Crystal & Case & Theory & Remark & Energy change from the stoichiometric interface (relative to O2 and F2 at 0 K, uncorrected) [eV per O replaced] \\
\hline
orthorhombic (Pca2_1) Hf$_{0.5}$Zr$_{0.5}$O$_{2}$(111) ferroelectric capacitor with Ru(0001) electrodes at zero bias & 6 cation planes thick, ordered alloy, hcp Ru strained to fit the film, abrupt single-domain model, polarization counted from cubic fluorite, with 1/2 O removed and 1/2 F added for each outermost cation at its top interface, polarized away from the top interface & RPBE on r2SCAN+rVV10 geometries & not checked against measurements; includes any change in the interface's reconstruction & 0.00 \\